Calculated properties

the reaction SiF2I2* → SiF2I* + I* on Si-terminated NbSi2(10-12)
functional: harmonic transition-state theory on optB88-vdW//rev-vdW-DF2
remark: the same calculation in rev-vdW-DF2 missed its lab check on barriers; the saddle is mainly another motion than the bond's breaking
log10 of the forward rate constant in s⁻¹ (200 °C): 10.9
log10 of the forward rate constant in s⁻¹ (300 °C): 11.2
log10 of the forward rate constant in s⁻¹ (400 °C): 11.4
log10 of the backward rate constant in s⁻¹ (300 °C, per site at unit coverages): -2.3
log10 of the reaction probability per collision from the gas (300 °C): -1.0